Calculated properties

Task: estimate the MS2 result for hcp iridium (P63/mmc, No. 194).
Answer: N(E) within ~0.4 eV of EF 1.134 states/eV per atom

Q: What does PBE give for Au4ZnCd3 (R-3m)?
A: The N(E) within ~0.4 eV of EF is 0.302 states/eV per atom.

Task: estimate the LDA result for tetragonal WHfO4 (P-421m, No. 113).
Answer: N(E) within ~0.4 eV of EF 0.379 states/eV per atom

Q: What does PBEsol give for HfZrTi6N8 (Amm2)?
A: The N(E) within ~0.4 eV of EF is 0.402 states/eV per atom.

Q: What does r2SCAN give for tetragonal RhNiAs (P4/nmm, No. 129)?
A: The N(E) within ~0.4 eV of EF is 0.228 states/eV per atom.

Task: estimate the r2SCAN result for C at the N position (C_N) (next to 1 Hf, 1 Ti and 4 Zr) in monoclinic ordered Hf0.2Zr0.4Ti0.4N (Cm, No. 8) (sublattice concentration 1/15).
Answer: N(E) within ~0.4 eV of EF 0.362 states/eV per atom

Q: What does optB86b-vdW give for a neutral C vacancy (V_C) in rhombohedral Ta3CN2 (R32, No. 155) (24-atom supercell)?
A: The N(E) within ~0.4 eV of EF is 0.352 states/eV per atom.

Q: What does TPSS give for P on a lattice site (P_Sn) (site 1 of 2) in hexagonal tin (P63/mmc, No. 194) (x_P = 12.5%) (remark: doubtful)?
A: The N(E) within ~0.4 eV of EF is 0.216 states/eV per atom.

Q: What does r²SCAN+rVV10 give for a neutral O interstitial in β-MnO2 (P42/mnm) (24-atom cell)?
A: The N(E) within ~0.4 eV of EF is 0.072 states/eV per atom, the total magnetization of the cell is 0.000 Bohr magnetons and the highest spin moment of any atom is 2.368 Bohr magnetons.

Task: estimate the r2SCAN result for tetragonal Sn2GeC (P-4m2, No. 115).
Answer: N(E) within ~0.4 eV of EF 0.132 states/eV per atom and ΔH_mix relative to SnGe (F-43m) and SnC (F-43m) 257.0 meV per atom

Q: What does r2SCAN give for Pt3NiSi4 (Cm)?
A: The N(E) within ~0.4 eV of EF is 0.228 states/eV per atom.

Task: estimate the PBEsol result for Zr2CSn MAX phase (P63/mmc, No. 194).
Answer: N(E) within ~0.4 eV of EF 0.374 states/eV per atom

Task: estimate the GFN1-xTB (tight binding) result for TaWMo2Se8 (P-6m2).
Answer: N(E) within ~0.4 eV of EF 0.292 states/eV per atom

Q: What does PBEsol give for a neutral Ru-on-Al antisite in RuCuAl4 (P4/mmm) (24-atom cell)?
A: The N(E) within ~0.4 eV of EF is 0.406 states/eV per atom.

Q: What does PW91 give for Pt on a lattice site (Pt_Ag) in cubic silver (Fm-3m, No. 225) (sublattice concentration 1/27) (remark: doubtful)?
A: The N(E) within ~0.4 eV of EF is 0.238 states/eV per atom.

Q: What does PBEsol give for O substituting for N (next to 2 Hf and 4 Zr) in HfZrN2 (C2/m) (6.25% O)?
A: The N(E) within ~0.4 eV of EF is 0.319 states/eV per atom.

Q: What does LDA give for Bi at the Sb position (Bi_Sb) in rhombohedral SbGaSe2Te (R3m, No. 160) (sublattice concentration 1/7)?
A: The N(E) within ~0.4 eV of EF is 0.206 states/eV per atom.

Task: estimate the PBEsol result for rhombohedral FeCoSi4 (R-3m, No. 166).
Answer: N(E) within ~0.4 eV of EF 0.574 states/eV per atom

Q: What does PBE give for Ta substituting for Mo in a sheet of SnMoS4 (25% Ta)?
A: The N(E) within ~0.4 eV of EF is 0.386 states/eV per atom.

Task: estimate the PBEsol result for a neutral Rh interstitial (Rh_i) in monoclinic ordered Ba0.5Sr0.5Rh2Ge2 (C2/m, No. 12) (30-atom supercell).
Answer: N(E) within ~0.4 eV of EF 0.358 states/eV per atom

Q: What does PBEsol give for a neutral Au vacancy (V_Au) in maldonite (Au2Bi) (24-atom supercell) (remark: doubtful)?
A: The N(E) within ~0.4 eV of EF is 0.271 states/eV per atom.

Task: estimate the PBEsol result for P substituting for As (site 2 of 2) in NaLiFe2As2 (P4mm) (1 in 8).
Answer: N(E) within ~0.4 eV of EF 0.594 states/eV per atom

Task: estimate the PBEsol result for cubic ordered Ba0.5Ca0.5TaO3 (Fm-3m, No. 225).
Answer: N(E) within ~0.4 eV of EF 0.229 states/eV per atom and ΔH_mix relative to BaTaO3 (Pm-3m) and CaTaO3 (Pm-3m) 8.840 meV per atom

Task: estimate the PBEsol result for Ta3Mo3N4 (P4mm).
Answer: N(E) within ~0.4 eV of EF 0.330 states/eV per atom

Q: What does LDA give for tetragonal FePt4Ni3 (P-4m2, No. 115)?
A: The N(E) within ~0.4 eV of EF is 1.316 states/eV per atom, the DOS spin polarization near EF is -22.66 % and the highest spin moment of any atom is 2.801 Bohr magnetons.

Task: estimate the LDA result for P at the S position (P_S) (next to 3 Mo) in hexagonal TaMoS4 (P-6m2, No. 187) (sublattice concentration 1/16) (remark: doubtful).
Answer: N(E) within ~0.4 eV of EF 0.436 states/eV per atom

Task: estimate the PBE+D3(BJ) result for P at the Se position (P_Se) (next to 3 Pt) in trigonal SnPtSe4 (P-3m1, No. 164) (sublattice concentration 1/16).
Answer: N(E) within ~0.4 eV of EF 0.254 states/eV per atom

Task: estimate the PBE result for monoclinic IrNi3Ge2Si2 (Pm, No. 6).
Answer: N(E) within ~0.4 eV of EF 0.304 states/eV per atom

Task: estimate the PBE result for monoclinic B4Ge (Cm, No. 8).
Answer: N(E) within ~0.4 eV of EF 0.100 states/eV per atom

Q: What does PW91 give for Au at the Ni position (Au_Ni) in tetragonal HfNi2Si2 (I4/mmm, No. 139) (sublattice concentration 1/10)?
A: The N(E) within ~0.4 eV of EF is 0.488 states/eV per atom.

Task: estimate the PBEsol result for P substituting for C in HfZrCN (R3m) (1 in 7).
Answer: N(E) within ~0.4 eV of EF 0.251 states/eV per atom

Task: estimate the r2SCAN result for a neutral Nb vacancy (Vac_Nb) in trigonal TaNbVN3 (P3, No. 143) (36-atom supercell).
Answer: N(E) within ~0.4 eV of EF 0.263 states/eV per atom